DFT results

formula; system; functional; remark; initial-state contribution to the W 4f7/2 core-level shift relative to W bonded to 6 Cl in gas-phase WCl₆ [eV]
hydroxylated (-111) surface of monoclinic HfO₂ with 2.3 terminal and 2.3 bridging OH groups per nm²; "W atom (in Cl5W; bonded to 5 Cl, and to O of the surface) of reacted WCl6 (split into Cl5W (on Hf and O) and Cl (on Hf)), areal coverage of 0.76 per square nanometer"; r2SCAN ΔSCF on r2SCAN+rVV10 geometries; "not checked against measurements; other products may be lower; less sure for a transition metal in a compound"; -0.82